* H3PO4-promoted aqueous hydrolysis of the B–O bond in the borosilicate glass model cluster B(OH)F–OSi(OH)3, extra explicit waters: 3, etchant: 1 M, mechanism: associative: ωB97M-V/SMD//B3LYP-D4 (remark: this method missed its lab check) Gibbs energy of the third transition state relative to the separated reactants (H transfer, 25 °C) 35.8 kJ/mol, Gibbs energy of the third intermediate relative to the separated reactants (adduct, 25 °C) 25.1 kJ/mol
* aqueous Si-O scission with HF as the etching species (SiF3-OSi(OH)3 cluster for SiO2), +1 explicit H2O, [etchant] = 1 M, associative route: r²SCAN-D4/SMD//B3LYP-D4 (remark: this method missed its lab check; no saddle was found, so a constrained structure stands in for it) Gibbs energy of the third transition state relative to the separated reactants (Si-O breaks, 25 °C) 33.8 kJ/mol
* aqueous Si-O scission with HF as the etching species (Si(OH)2F-OSiH3 cluster for SiO2), +1 explicit H2O, [etchant] = 1 M, associative route: PBE0-D3(BJ)/SMD//B3LYP-D4 (remark: this method missed its lab check; in ωB97M-V/SMD it lies below a neighboring minimum, so is no barrier from that side) Gibbs energy of the third transition state relative to the separated reactants (Si-O breaks, 25 °C) 38.3 kJ/mol
* Si–Si bond-breaking reaction of F⁻ with SiF3-Si(SiH3)2GeH3, a cluster model for SiGe, in water, extra explicit waters: 3, etchant: 1 M, mechanism: associative: r²SCAN-D4/SMD//B3LYP-D4 (remark: this method missed its lab check; the vibrations don't confirm a saddle) Gibbs energy of the third transition state relative to the separated reactants (Si-Si breaks, 25 °C) 10.4 kJ/mol
* aqueous Si-O scission with H3PO4 as the etching species (Si(OH)2F-OSiH3 cluster for SiO2), extra explicit waters: 2, etchant: 1 M, mechanism: associative: r²SCAN-D4/SMD//B3LYP-D4 (remark: this method missed its lab check; in ωB97M-V/SMD it lies below a neighboring minimum, so is no barrier from that side) Gibbs energy of the third transition state relative to the separated reactants (Si-O breaks, 25 °C) 47.2 kJ/mol